DFT results

## baddeleyite-type hafnium dioxide, nearest-neighbor Nb_Hf–Sr_Hf pair, defect charge 0, electron spin 1/2, point symmetry ~C1
PBEsol on HSE06 geometries results
remark: this charge is never the stable one
net spin on all the Hf atoms: -0.01 electrons
net spin on all the Nb atoms: 0.00 electrons
net spin on all the O atoms: 1.00 electrons
net spin on all the Sr atoms: 0.02 electrons